Calculated properties

PBE run on W3S4Se2, antimony at the selenium position in a sheet, 25% Sb finished: vertical height h between the lowest and highest atoms = 3.673 Å, average distance from the dopant site to its 3 nearest neighbors = 2.803 Å, relative change in area per atom = -0.130 %
PBEsol run on TiZrHf2S8, neutral sulfur monovacancy (next to 2 Hf and 1 Ti) in a sheet, 36-atom cell finished: vertical height h between the lowest and highest atoms = 3.149 Å, average nearest-neighbor outward relaxation at the defect site = 0.351 Å, maximum host-atom displacement = 0.371 Å
PBEsol run on ordered WSe0.25S1.75, neutral sulfur monovacancy (site 3 of 3) in a sheet, 36-atom cell finished: vertical height h between the lowest and highest atoms = 3.403 Å, average nearest-neighbor outward relaxation at the defect site = -0.027 Å, maximum host-atom displacement = 0.097 Å
PBE run on MoSe2, iron at the molybdenum position in a sheet, 14.3% Fe finished: vertical height h between the lowest and highest atoms = 3.421 Å, average distance from the dopant site to its 6 nearest neighbors = 2.431 Å, relative change in area per atom = 0.155 %
PBEsol run on Ti2HfSe6, neutral hafnium monovacancy in a sheet, 36-atom cell finished: vertical height h between the lowest and highest atoms = 3.145 Å, average nearest-neighbor outward relaxation at the defect site = -0.065 Å, maximum host-atom displacement = 0.086 Å
PBE run on ordered GaTe0.5Se0.5, neutral gallium monovacancy (site 2 of 6) in a sheet, 36-atom cell finished: vertical height h between the lowest and highest atoms = 5.400 Å, average nearest-neighbor outward relaxation at the defect site = -0.152 Å, maximum host-atom displacement = 1.121 Å
PBE run on BiSnSbTe4, neutral tellurium on the bismuth site in a sheet, 28-atom cell finished: vertical height h between the lowest and highest atoms = 11.32 Å, average nearest-neighbor outward relaxation at the defect site = 0.089 Å, maximum host-atom displacement = 0.281 Å
PBE run on RbBH4, (001) film, about 10 Å thick (on the ordered crystal's own axes), with Cl for the outermost H finished: vertical height h between the lowest and highest atoms = 9.795 Å, distance from a substituted site to the nearest host atom in the film = 1.790 Å
PBEsol run on InSb3Se3Te3, neutral Te-on-Se antisite (site 2 of 3) in a sheet, 20-atom cell finished: vertical height h between the lowest and highest atoms = 7.526 Å, average nearest-neighbor outward relaxation at the defect site = 0.024 Å, maximum host-atom displacement = 0.039 Å
r2SCAN run on CrSiTe3, neutral chromium monovacancy in a sheet, 30-atom cell finished: vertical height h between the lowest and highest atoms = 3.732 Å, average nearest-neighbor outward relaxation at the defect site = 0.181 Å, maximum host-atom displacement = 0.185 Å
PBEsol run on BiMnSbTe4, neutral tellurium monovacancy (next to 3 Mn and 3 Sb) in a sheet, 28-atom cell finished: vertical height h between the lowest and highest atoms = 10.72 Å, average nearest-neighbor outward relaxation at the defect site = -0.037 Å, maximum host-atom displacement = 0.378 Å
PBEsol run on BiSb3Se3Te3, neutral selenium on the antimony site (next to 3 Se) in a sheet, 20-atom cell finished: vertical height h between the lowest and highest atoms = 7.527 Å, average nearest-neighbor outward relaxation at the defect site = 0.148 Å, maximum host-atom displacement = 0.803 Å
PBEsol run on PdPtS4, neutral platinum monovacancy in a sheet, 36-atom cell finished: vertical height h between the lowest and highest atoms = 2.917 Å, average nearest-neighbor outward relaxation at the defect site = -0.370 Å, maximum host-atom displacement = 1.137 Å
r2SCAN run on PtZrS2Se2, iodine at the sulfur position (next to 1 Pt and 2 Zr) in a sheet, 12.5% I finished: vertical height h between the lowest and highest atoms = 4.128 Å, average distance from the dopant site to its 3 nearest neighbors = 3.145 Å, relative change in area per atom = -0.351 %
LDA run on BiSb3Te6, neutral Te vacancy (site 3 of 6) in a sheet, 20-atom cell finished: vertical height h between the lowest and highest atoms = 7.318 Å, average nearest-neighbor outward relaxation at the defect site = -0.150 Å, maximum host-atom displacement = 0.303 Å
LDA run on H2CdO2, P substituting for O in a sheet, 7.14% P finished: vertical height h between the lowest and highest atoms = 5.151 Å, average distance from the dopant site to its nearest neighbor = 1.431 Å, relative change in area per atom = 1.491 %
PBE run on BiSb3S3Te3, neutral bismuth on the tellurium site (site 2 of 3) in a sheet, 20-atom cell finished: vertical height h between the lowest and highest atoms = 7.238 Å, average nearest-neighbor outward relaxation at the defect site = -0.124 Å, maximum host-atom displacement = 0.256 Å
PBE run on BiSbSeTe2, neutral antimony on the bismuth site in a sheet, 35-atom cell finished: vertical height h between the lowest and highest atoms = 7.195 Å, average nearest-neighbor outward relaxation at the defect site = -0.048 Å, maximum host-atom displacement = 0.098 Å
PBE run on GaTe, neutral tellurium monovacancy in a sheet, 36-atom cell finished: vertical height h between the lowest and highest atoms = 5.350 Å, average nearest-neighbor outward relaxation at the defect site = -0.319 Å, maximum host-atom displacement = 0.385 Å
rev-vdW-DF2 run on rhombohedral graphite (C) (space group R-3m), sheet, 2 layers (remark: doubtful: differences from other cells or methods may come from unequal k-meshes, smearings or other settings) finished: vertical height h between the lowest and highest atoms = 3.341 Å, mean interlayer spacing ⟨d⟩ = 3.341 Å
rev-vdW-DF2 run on ScHO2 (space group Cmc21), sheet, 1 layer finished: vertical height h between the lowest and highest atoms = 6.323 Å, unit cell dimension a = 3.270 Å, lattice constant b = 4.005 Å
PBEsol run on ordered Hf0.5Zr0.5Se2, neutral hafnium on the zirconium site in a sheet, 36-atom cell finished: vertical height h between the lowest and highest atoms = 3.155 Å, average nearest-neighbor outward relaxation at the defect site = -0.020 Å, maximum host-atom displacement = 0.021 Å
PBEsol run on VSe2, niobium at the vanadium position in a sheet, under +1.5% of biaxial strain in its plane, 14.3% Nb (remark: not the ground state) finished: vertical height h between the lowest and highest atoms = 3.212 Å, average distance from the dopant site to its 6 nearest neighbors = 2.560 Å, relative change in area per atom = 0.000 %
PBEsol run on PtSn2SSe5, indium at the tin position (next to 1 S and 5 Se) in a sheet, 16.7% In finished: vertical height h between the lowest and highest atoms = 3.305 Å, average distance from the dopant site to its 6 nearest neighbors = 2.713 Å, relative change in area per atom = -0.651 %
PBEsol run on GeCrTe3, aluminum at the chromium position in a sheet, 25% Al finished: vertical height h between the lowest and highest atoms = 3.478 Å, average distance from the dopant site to its 6 nearest neighbors = 2.803 Å, relative change in area per atom = 0.688 %
PBEsol run on HfSTe, neutral Hf vacancy in a sheet, under +2.4% of biaxial strain in its plane, 36-atom cell finished: vertical height h between the lowest and highest atoms = 3.353 Å, average nearest-neighbor outward relaxation at the defect site = 0.311 Å, maximum host-atom displacement = 0.311 Å
PBEsol run on NbS2, neutral niobium monovacancy in a sheet, 36-atom cell finished: vertical height h between the lowest and highest atoms = 3.292 Å, average nearest-neighbor outward relaxation at the defect site = 0.146 Å, maximum host-atom displacement = 0.146 Å
PBEsol run on Au, slab model of the (111) surface, about 12 Å thick, with Ag for the outermost Au (remark: doubtful) finished: vertical height h between the lowest and highest atoms = 9.386 Å
r2SCAN run on NbSSe, P substituting for Se in a sheet, 14.3% P (remark: doubtful: the cells may differ in a second way, such as a distortion that only some of them made, so their differences needn't come from the stated change) finished: vertical height h between the lowest and highest atoms = 3.342 Å, relative change in area per atom = -0.158 %
PBEsol run on Cd, slab model of the (111) surface, about 13 Å thick (remark: doubtful) finished: vertical height h between the lowest and highest atoms = 10.28 Å
PBE run on TiSTe, neutral titanium monovacancy in a sheet, under +1% of biaxial strain in its plane, 36-atom cell finished: vertical height h between the lowest and highest atoms = 3.122 Å, average nearest-neighbor outward relaxation at the defect site = 0.084 Å, maximum host-atom displacement = 0.156 Å
r2SCAN+D3(BJ) run on P-AuBr, 2D form, 1 layer finished: vertical height h between the lowest and highest atoms = 4.034 Å, unit cell dimension a = 5.794 Å, lattice constant b = 5.954 Å